Simulation summary

Compound	Case	Theory	Remark	Nuclear quadrupole coupling constant C_Q of ¹⁷O [MHz]	Electric field gradient asymmetry parameter
glassy InGaZnO4	O atom (bonded to 1 In, 1 Ga and 1 Zn; 2.94 Å from the defect) at interstitial H (charge -1; as H on metal; nearest metals In at 1.9 Å, In at 2.0 Å, Zn at 3.3 Å, Zn at 3.3 Å and Ga at 3.3 Å)	r²SCAN	such values missed their lab check; a learned potential made the glass; usually not the lowest form at this charge; the sign means little, as η is near 1	3.92	0.93